Calculated properties

crystal, symmetry, system, theory, formation energy with Fermi level in mid gap [eV]
AgCu2PS4, I-42m, "S vacancy, in the growth that favours it most", r²SCAN with HSE06 band edges, 0.93